DFT results

Within r²SCAN with spin–orbit coupling, monoclinic KSb2 (space group C2/m) is found to have a valence-band spin-splitting energy of 0.00 meV, a valence-band spin-splitting constant of 0.00 eV Å, a magnitude of the conduction-band spin splitting of 0.00 meV and a spin-splitting parameter α of the conduction band of 0.00 eV Å.
Within r2SCAN, monoclinic Ca4Pd3 (space group C2/m) is found to have a CIE L* of 76, a CIELAB a* (+ red, − green) of 6, a b* value of 14 and a C* of 16.
Within r2SCAN, tetragonal CsKCdF4 (space group I4mm) is found to have a mean Cs Bader volume of 33.9 Å³, a mean K Bader volume of 21.5 Å³, a mean Cd Bader volume of 13.6 Å³ and a mean F Bader volume of 16.5 Å³.
monoclinic Ba4As2O (space group P21/m) was studied in r²SCAN+rVV10, where its stiffness coefficient c46 equals -5.3 GPa.
Within r2SCAN, Ca5Ga2As6 (space group Pbam) is found to have a Ga 4s orbital occupancy per atom of 1.1, an occupied Ga 4s band center relative to the valence band maximum of -7.37 eV, a Ga 4p orbital occupancy per atom of 2.0, an As 4s orbital occupancy per atom of 1.7, an occupied As 4s band center relative to the valence band maximum of -10.59 eV and an As 4p orbital occupancy per atom of 4.3.
tetragonal Mn3Pd12Si (space group P4/mmm) was studied in r2SCAN, where its ΔHf equals -0.36 eV per atom.
Within r²SCAN+rVV10, triclinic C6H6Cl2N4O2 (space group P-1) is found to have a first-neighbor distance r(H–N) of 1.02 Å, a first-neighbor distance r(C–H) of 1.09 Å, a first-neighbor distance r(C–O) of 1.21 Å, a first-neighbor distance r(C–N) of 1.31 Å and a first-neighbor distance r(C–Cl) of 1.72 Å.
ScPdAu (space group Cmcm) was studied in r2SCAN, where its mean Sc Bader volume equals 10.4 Å³, its mean Pd Bader volume equals 19.4 Å³ and its mean Au Bader volume equals 23.5 Å³.
triclinic Au6GaGe (space group P-1) was studied in r2SCAN, where its average volume per atom equals 18.5 Å^3/atom.
monoclinic RbAgBiCl6 (space group C2) was studied in r²SCAN+rVV10, where its Rb 4p orbital occupancy per atom equals 6.0, its occupied Rb 4p band center relative to the valence band maximum equals -8.93 eV, its Ag 4d orbital occupancy per atom equals 9.5, its occupied Ag 4d band center relative to the valence band maximum equals -3.05 eV, its Bi 6s orbital occupancy per atom equals 2.0 and its occupied Bi 6s band center relative to the valence band maximum equals -8.90 eV.
monoclinic Sr5YS6 (space group C2/m) was studied in r²SCAN+rVV10, where its Sr-4d N(EF) per eV per Sr atom equals 0.30, its Y-4d N(EF) per eV per Y atom equals 0.66 and its S-3p N(EF) per eV per S atom equals 0.025.
Within r2SCAN, tetragonal Zr2AgIn (space group I4/mmm) is found to have an average volume per atom of 21.0 Å^3/atom.
PrSm3S6 (space group P21/m) was studied in HSE06 (remark: 4f levels left out), where its calculated electronic band gap equals 1.78 eV.
cubic Na6AgBr8 (space group Fm-3m) was studied in r²SCAN+rVV10, where its Im ε_inter at ħω = 0.5 eV equals 0.36, its Im ε_inter at ħω = 0.75 eV equals 0.01, its Im ε_inter at ħω = 1 eV equals 1.7, its Im ε_inter at ħω = 1.25 eV equals 1.2, its Im ε_inter at ħω = 1.5 eV equals 1.2 and its Im ε_inter at ħω = 2 eV equals 1.2.
monoclinic Rb2Ba3Cu2Sb2S10 (space group C2/m) was studied in r²SCAN+rVV10, where its stiffness coefficient c44 equals 18.8 GPa, its stiffness coefficient c55 equals 17.7 GPa, its stiffness coefficient c66 equals 16.8 GPa, its stiffness coefficient c15 equals -4.5 GPa, its stiffness coefficient c25 equals -1.8 GPa and its stiffness coefficient c35 equals -7.1 GPa.
TlCuPdF5 (space group Imma) was studied in r²SCAN+U, where its average Bader charge of Tl equals 0.92 e, its average Bader charge of Cu equals 1.47 e, its average Bader charge of Pd equals 1.10 e and its average Bader charge of F equals -0.70 e.
Within r²SCAN+rVV10, orthorhombic Y5SbSe4 (space group Immm) is found to have an average Bader charge of Y of 1.69 e, an average Bader charge of Sb of -1.87 e and an average Bader charge of Se of -1.65 e.
orthorhombic VAu5 (space group Cmmm) was studied in r2SCAN, where its worst-axis ρ0λ equals 35.7 ×10⁻¹⁶ Ω m².
monoclinic Na2MgUTe4 (space group P2/m) was studied in r²SCAN+rVV10, where its calculated electronic band gap equals 0.00 eV.
Within r2SCAN, orthorhombic ScInGe (space group Cmcm) is found to have a σ_abs/V for a small spherical nanoparticle in water at λ = 400–700 nm of 12 μm²/μm³ and a σ_abs/V for a small spherical nanoparticle in water at λ = 700–1350 nm of 4.0 μm²/μm³.
tetragonal Mg5Pt4Ag (space group P4/mmm) was studied in r2SCAN, where its spectral width of the indefinite-permittivity range equals 0.00 eV and its average imaginary part of the interband relative permittivity (800–2500 nm) equals 30.
perovskite BaHfS3 was studied in r2SCAN, where its mean Ba Bader volume equals 25.2 Å³, its mean Hf Bader volume equals 12.4 Å³ and its mean S Bader volume equals 28.2 Å³.
Within r2SCAN, tetragonal CaNbGe (space group P4/nmm) is found to have a mean Ca Bader volume of 14.9 Å³, a mean Nb Bader volume of 18.8 Å³ and a mean Ge Bader volume of 32.6 Å³.
Pt6Zn5Ge (space group Immm) was studied in r2SCAN, where its Im ε_inter at ħω = 0.5 eV equals 70, its Im ε_inter at ħω = 0.75 eV equals 31, its Im ε_inter at ħω = 1 eV equals 17, its Im ε_inter at ħω = 1.25 eV equals 12, its Im ε_inter at ħω = 1.5 eV equals 11 and its Im ε_inter at ħω = 2 eV equals 9.8.
Within r2SCAN, the 119Sn Mössbauer spectrum of monoclinic Au4GaSn2Sb (space group P2/m) is found to have an average isomer shift relative to CaSnO3 or SnO2 of 2.44 mm/s.
monoclinic Ti3Pd4Zn2 (space group C2/m) was studied in r2SCAN, where its σ_abs/V for a small spherical nanoparticle in water at λ = 400–700 nm equals 13 μm²/μm³ and its σ_abs/V for a small spherical nanoparticle in water at λ = 700–1350 nm equals 4.0 μm²/μm³.
tetragonal NaMnP (space group P4/nmm) was studied in r2SCAN, where its mean Na Bader volume equals 9.8 Å³, its mean Mn Bader volume equals 13.1 Å³ and its mean P Bader volume equals 33.2 Å³.
orthorhombic TmCd3 (space group Cmcm) was studied in r2SCAN, where its DOS at the Fermi level equals 0.40 per eV per atom.
Within r²SCAN shifted to the HSE06 gap, monoclinic Na6ZnSn2 (space group C2/m) is found to have a long-wavelength index of refraction of 4.06, an electronic dielectric constant of 16.5, a 589 nm refractive index of 2.93, an optical birefringence (λ → ∞) of 1.248, a birefringence at 589 nm of 0.665 and a direct optical absorption onset E_onset at 1 μm⁻¹ of 0.74 eV.
MgHf2Zn6 (space group P6/mmm) was studied in r2SCAN, where its Im ε_inter at ħω = 0.5 eV equals 67, its Im ε_inter at ħω = 0.75 eV equals 37, its Im ε_inter at ħω = 1 eV equals 36, its Im ε_inter at ħω = 1.25 eV equals 36, its Im ε_inter at ħω = 1.5 eV equals 26 and its Im ε_inter at ħω = 2 eV equals 21.
Within r2SCAN, Hf4Ir3Pd (space group Pm) is found to have a stiffness coefficient c44 of 87.8 GPa, a stiffness coefficient c55 of 49.2 GPa, a stiffness coefficient c66 of 53.5 GPa, a stiffness coefficient c15 of -3.8 GPa, a stiffness coefficient c25 of -4.7 GPa and a stiffness coefficient c35 of -1.2 GPa.
rhombohedral Sc4Ru2PdSn (space group R-3m) was studied in r2SCAN, where its calculated E_gap with SO coupling equals 0.00 eV.